InAg7O4 (indium silver oxide) (space group P2/m) was studied in PBE+D3(BJ), where its volume equals 18 Å³ per atom.
Within PET-OMat-S (machine-learned potential), TiTa2Al9 intermetallic (space group Fmmm) is found to have a formation energy of -0.3 eV per atom.
Within MACE-MPA-0 (machine-learned potential), Fe7Mn intermetallic (space group P-6m2) is found to have a lowest optical phonon at the zone centre (negative if imaginary) of 57.64 cm⁻¹.
Within PBEsol, Ba2VNbO6 (barium vanadium niobium oxide) (space group P4/mmm) (+0.75% uniaxial strain along [001]) is found to have a calculated band gap of 0.0 eV.